Calculated properties

Cu2Ru2Co3 (C2/m) by HSE06 -> net magnetic moment μ 1.1 Bohr magnetons per atom